DFT results

| crystal | system | theory | shortest Si-Rh distance [Å] | shortest Si-Si distance [Å] | Bader charge of the Si solute [e] | expansion normal to the boundary, relative to the clean one [Å] |
|---|---|---|---|---|---|---|
| Si at the (114)[1-10] Σ9 STGB of fcc Rh | dopant on Rh site, 3.26 dopant atoms/nm² | DFT-r2SCAN | 2.37 | 2.69 | 1.15 | -0.04 |